DFT-r2SCAN predicts that Au₅La [F-43m] has a phonon-limited resistivity at 300 K along the most conductive direction (r2SCAN) of 71.55 μΩ-cm, a ratio of the largest to the smallest principal resistivity calculated with r2SCAN of 1, a phonon contribution to the resistivity at 77 K (Ziman formula, r2SCAN meta-GGA) of 16.84 μΩ-cm, a r2SCAN phonon-limited TCR at 300 K of 0.34 % per K, a Drude relaxation time at 300 K (r2SCAN) of 5.6 fs and a plasma energy ħω_p (r2SCAN) of 3.49 eV.